DFT results

Within r2SCAN on HSE06 geometries, Li substituting for Al in wurtzite AlN [P6_3mc, no. 186] (charge +1, spin 3/2, about C3v symmetry, nucleus: N with 4 Al at 1.87 to 1.94 Å, 3.13 Å from the atom with the most spin) (remark: in a test radical the isotropic part was over 25% off the all-electron value) is found to have an isotropic ¹⁴N hyperfine coupling a of 0.51 MHz and an axial ¹⁴N hyperfine coupling b (A∥ = a + 2b) of 0.19 MHz.

Within r2SCAN on HSE06 geometries, interstitial Pt in wurtzite GaN [P63mc] (charge +1, spin 1/2, about C1 symmetry, nucleus: N with 3 Ga at 1.90 to 2.10 Å and 1 Pt at 1.95 Å, 1.95 Å from the atom with the most spin) (remark: in a test radical the isotropic part was over 25% off the all-electron value) is found to have an isotropic ¹⁴N hyperfine coupling a of 21.6 MHz and an axial ¹⁴N hyperfine coupling b (A∥ = a + 2b) of 15.8 MHz.

Vanadium substituting for B in zinc-blende BN (charge -1, spin 3/2, about C3v symmetry, nucleus: N with 4 B at 1.53 to 1.57 Å, 4.03 Å from the atom with the most spin, mean of 3 alike) was studied in r2SCAN on HSE06 geometries (remark: in a test radical the isotropic part was over 25% off the all-electron value), where its isotropic ¹⁴N hyperfine coupling a equals 4.82 MHz and its axial ¹⁴N hyperfine coupling b (A∥ = a + 2b) equals 0.15 MHz.